Sn at the Σ11 (113)[1-10] symmetric tilt grain boundary in fcc Rh, substituting for Rh, 8.35 solute atoms per nm² by LAK + Landauer transport (remark: the same calculation in r2SCAN missed its lab check on pure metals' clean boundaries; may not be converged) => segregation-induced change in GB specific resistance 0.573 fΩ m², specific resistance 0.759 fΩ m², average electron reflection coefficient 64.4 %, area-normalised Landauer conductance, G/A 0.8487 ×10¹⁵ S/m²
Si-doped Σ11(332)[1-10] symmetric tilt grain boundary in bcc W, W-site substitution, solute areal density 1.06 nm⁻² by r2SCAN + Landauer transport (remark: this method missed its lab check on pure metals' clean boundaries; may not be converged) => segregation-induced change in GB specific resistance -0.26 fΩ m², specific resistance 1.48 fΩ m², average electron reflection coefficient 55.5 %, area-normalised Landauer conductance, G/A 0.3739 ×10¹⁵ S/m²
C at the Σ3 (112)[1-10] symmetric tilt grain boundary in fcc Ir, interstitial, 5.52 solute atoms per nm² by r2SCAN + Landauer transport (remark: this method missed its lab check on pure metals' clean boundaries; the solute changed the boundary's structure; may not be converged) => segregation-induced change in GB specific resistance 0.034 fΩ m², specific resistance 0.609 fΩ m², average electron reflection coefficient 54.9 %, area-normalised Landauer conductance, G/A 0.9024 ×10¹⁵ S/m²
Ni at the Σ17 (410)[001] symmetric tilt CSL boundary in fcc Cu, Cu-site substitution, solute areal density 3.79 nm⁻² by LAK + Landauer transport (remark: the same calculation in r2SCAN missed its lab check on pure metals' clean boundaries; the solute hardly binds there; the solute's site lies off the boundary plane; may not be converged) => segregation-induced change in GB specific resistance 0.074 fΩ m², specific resistance 0.207 fΩ m², average electron reflection coefficient 19.0 %, area-normalised Landauer conductance, G/A 0.9175 ×10¹⁵ S/m²
Sn solute at the Σ7(0001) twist GB in hcp Ru, Ru-site substitution, solute areal density 0.75 nm⁻² by LAK + Landauer transport (remark: the same calculation in r2SCAN missed its lab check on pure metals' clean boundaries; may not be converged) => segregation-induced change in GB specific resistance 0.061 fΩ m², specific resistance 0.695 fΩ m², average electron reflection coefficient 54.0 %, area-normalised Landauer conductance, G/A 0.7781 ×10¹⁵ S/m²
W on the Ni site at the Σ3 (111)[1-10] symmetric tilt grain boundary of CsCl-type NiAl, solute coverage of 1.76 nm⁻² by r2SCAN + Landauer transport (remark: this method missed its lab check on pure metals' clean boundaries; may not be converged) => segregation-induced change in GB specific resistance 0.383 fΩ m², specific resistance 1.08 fΩ m², average electron reflection coefficient 53.9 %, area-normalised Landauer conductance, G/A 0.4978 ×10¹⁵ S/m²
Ni_Ru defect at the Σ9 (221)[1-10] symmetric tilt GB in CsCl-type RuAl, solute coverage of 3.75 nm⁻² by r2SCAN + Landauer transport (remark: this method missed its lab check on pure metals' clean boundaries; the solute hardly binds there; the solute's site lies off the boundary plane; may not be converged) => segregation-induced change in GB specific resistance 0.425 fΩ m², specific resistance 1.28 fΩ m², average electron reflection coefficient 63.8 %, area-normalised Landauer conductance, G/A 0.4999 ×10¹⁵ S/m²